Calculations on an O atom (neighbours Ga at 1.84 Å (which has 4 O), Ga at 1.87 Å (4 O), Zn at 1.97 Å (4 O)) in a-InGaZnO4 (cooling rate 3 K/ps) (defect-free, melt-quenched sample 4, broadened by 1 eV, energy scale aligned to the experimental peak of ZnO) with LAK with a full core hole on r²SCAN geometries (remark: such values missed their lab check; a learned potential made the glass) yield an oxygen K-edge photoabsorption onset (defined by σ reaching 0.25 Mb) of 532.59 eV, a center of mass of the O K-edge XAS spectrum between 528 and 548 eV of 538.57 eV and a position of the only O K-edge absorption peak of 535.4 eV.